NpH3 in Cmc21 by r2SCAN meta-GGA -> shortest H–H bond length 2.14 angstrom, shortest Np–H bond length 2.20 angstrom
Ti6VSb in #38 by r2SCAN meta-GGA -> shortest Ti–V bond length 2.73 angstrom, shortest Ti–Ti bond length 2.79 angstrom, shortest Ti–Sb bond length 2.84 angstrom
Rb2BeSiTe4 in #70 by r²SCAN+rVV10 -> shortest Be–Te bond length 2.48 angstrom, shortest Si–Te bond length 2.50 angstrom, shortest Rb–Te bond length 3.82 angstrom
YZrB4 in #191 by r2SCAN meta-GGA -> shortest B–B bond length 1.86 angstrom, shortest Zr–B bond length 2.55 angstrom, shortest Y–B bond length 2.71 angstrom
Ba2AgO4 in #139 by r2SCAN meta-GGA -> shortest Ag–O bond length 2.05 angstrom, shortest Ba–O bond length 2.63 angstrom
Cu6TiGeS8 in #216 by r2SCAN meta-GGA -> shortest Cu–S bond length 2.27 angstrom, shortest Ge–S bond length 2.27 angstrom, shortest Ti–S bond length 2.29 angstrom
LaMgSi2 in #141 by r2SCAN meta-GGA -> shortest Si–Si bond length 2.33 angstrom, shortest Mg–Si bond length 2.80 angstrom, shortest La–Si bond length 3.16 angstrom
CoTeSe in P3m1 by r²SCAN+rVV10 -> shortest Co–Se bond length 2.37 angstrom, shortest Co–Te bond length 2.53 angstrom
PtRh5Te8 in #216 by r2SCAN meta-GGA -> shortest Rh–Te bond length 2.54 angstrom, shortest Pt–Te bond length 2.58 angstrom
Sr4IrPd in #15 by r2SCAN meta-GGA -> shortest Sr–Ir bond length 3.00 angstrom, shortest Sr–Pd bond length 3.20 angstrom
Ac2H2TeS in #164 by r2SCAN meta-GGA -> shortest Ac–H bond length 2.50 angstrom, shortest Ac–S bond length 3.15 angstrom, shortest Ac–Te bond length 3.40 angstrom
RaNiH6 in #166 by r2SCAN meta-GGA -> shortest Ni–H bond length 1.49 angstrom, shortest Ra–H bond length 2.86 angstrom
LaIn2 in #74 by r2SCAN meta-GGA -> shortest In–In bond length 2.91 angstrom, shortest La–In bond length 3.48 angstrom
Cs2Ni3S4 in #69 by r2SCAN meta-GGA -> shortest Ni–S bond length 2.20 angstrom, shortest Cs–S bond length 3.49 angstrom
YSc3Mg4 in #123 by r2SCAN meta-GGA -> shortest Sc–Mg bond length 3.12 angstrom, shortest Y–Mg bond length 3.21 angstrom
ordered Hf0.5Zr0.375Ti0.125 in #25 by r2SCAN meta-GGA -> shortest Zr–Ti bond length 2.82 angstrom, shortest Zr–Zr bond length 2.87 angstrom, shortest Hf–Ti bond length 2.88 angstrom, shortest Hf–Zr bond length 2.98 angstrom
C15H10ClNO in P-1 by r²SCAN+rVV10 -> shortest C–H bond length 1.08 angstrom, shortest C–N bond length 1.32 angstrom, shortest C–O bond length 1.35 angstrom, shortest C–C bond length 1.36 angstrom, shortest C–Cl bond length 1.74 angstrom
La2CoRuO6 in P21/c by r²SCAN+U -> shortest Ru–O bond length 1.95 angstrom, shortest Co–O bond length 2.08 angstrom, shortest La–O bond length 2.42 angstrom
BaAu in #62 by r2SCAN meta-GGA -> shortest Au–Au bond length 3.13 angstrom, shortest Ba–Au bond length 3.41 angstrom
Nb2FePd in P4/mmm by r2SCAN meta-GGA -> shortest Nb–Fe bond length 2.63 angstrom, shortest Nb–Pd bond length 2.88 angstrom
Nb3Ir4Zn in #123 by r2SCAN meta-GGA -> shortest Ir–Zn bond length 2.64 angstrom, shortest Nb–Ir bond length 2.74 angstrom
SrCuF6 in P-1 by r2SCAN meta-GGA -> shortest Cu–F bond length 1.78 angstrom, shortest Sr–F bond length 2.60 angstrom
Pt5GeSb in P4/mmm by r2SCAN meta-GGA -> shortest Pt–Sb bond length 2.70 angstrom, shortest Pt–Ge bond length 2.78 angstrom
Cu3(TeO3)2I2 in #12 by r²SCAN+rVV10 -> shortest Te–O bond length 1.85 angstrom, shortest Cu–O bond length 1.91 angstrom, shortest Cu–I bond length 2.64 angstrom
ZrZn8 in #139 by r2SCAN meta-GGA -> shortest Zn–Zn bond length 2.60 angstrom, shortest Zr–Zn bond length 2.83 angstrom
Tl2WF7 in #9 by r²SCAN+U -> shortest W–F bond length 1.94 angstrom, shortest Tl–F bond length 2.72 angstrom
MoGaAl in #2 by r2SCAN meta-GGA -> shortest Ga–Ga bond length 2.57 angstrom, shortest Mo–Mo bond length 2.63 angstrom, shortest Mo–Al bond length 2.65 angstrom
La3Pt5Al6 in #59 by r2SCAN meta-GGA -> shortest Pt–Al bond length 2.57 angstrom, shortest La–Pt bond length 3.07 angstrom
TmCuS2 in #62 by r2SCAN meta-GGA -> shortest Cu–S bond length 2.29 angstrom, shortest Tm–S bond length 2.62 angstrom
Rb2MgNp2S6 in C2/m by r²SCAN+rVV10 -> shortest Mg–S bond length 2.65 angstrom, shortest Np–S bond length 2.70 angstrom, shortest Rb–S bond length 3.31 angstrom
CdHClF2 in P21/m by r²SCAN+rVV10 -> shortest H–F bond length 0.99 angstrom, shortest Cd–F bond length 2.26 angstrom, shortest Cd–Cl bond length 2.71 angstrom
CuZrTiS4 in #74 by r2SCAN meta-GGA -> shortest Cu–S bond length 2.27 angstrom, shortest Ti–S bond length 2.48 angstrom, shortest Zr–S bond length 2.56 angstrom